Computed values

Crystal; Symmetry; System; Functional; Remark; Magnetization M [μ_B/atom]
VCd3; I4/mmm; using the VAl3 cell parameters; DFT (LDA); -; 0.30
PtRhCu2; I-4m2; -; DFT-PBE; -; 0.16
NiTe; P63/mmc; using the PdTe cell parameters; DFT-PBEsol; -; 0.00
CoSn; Pm-3m; using the CoGa cell parameters; DFT-PBEsol; -; 0.00
BaRh2; Fd-3m; -; DFT (LDA); doubtful; 0.00
TiCl2; Fm-3m; -; r2SCAN+rVV10; -; 0.67
Ti2AgAl; I4/mmm; -; DFT-PBEsol; -; 0.16
FeAg3; Pm-3m; -; AM05; not the ground state; 0.75
NiRhAl2; P4/mmm; using the TiRhAl2 cell parameters; DFT (r2SCAN); -; 0.00
MgNiSb; F-43m; using the MgPdSb cell parameters; LAK; -; 0.00
TiF2; Fm-3m; -; revPBE; -; 0.67
MoAg2; Immm; -; WC; -; 0.22
MoCoAgCu; F-43m; -; DFT-PBEsol; -; 0.22
NaTiSe2; R-3m; -; DFT-PBEsol; -; 0.12
CoPtAgAl3; P4mm; -; DFT-PBEsol; -; 0.10
AgCNi3; Pm-3m; using the MgCNi3 cell parameters; DFT (LDA); -; 0.00
VH2; Fm-3m; using the NbH2 cell parameters; DFT-PBE; -; 0.52
CoCuAg2; Fm-3m; -; DFT-PBE; -; 0.40
TiV2CN2; P-6m2; using the TiW2CN2 cell parameters; DFT (r2SCAN); -; 0.32
Ru2GeTa; P4/mmm; -; DFT (LDA); -; 0.00
HfNi2; Fd-3m; using the YNi2 cell parameters; DFT (LDA); -; 0.00
VCl2; Fm-3m; -; DFT (r2SCAN); -; 1.00
KRuF6; R-3m; -; DFT-PBEsol; -; 0.38
HfZrV2N4; P4/mmm; -; rVV10; -; 0.30
HfNi2Al; Fm-3m; using the HfPd2Al cell parameters; TPSS; -; 0.00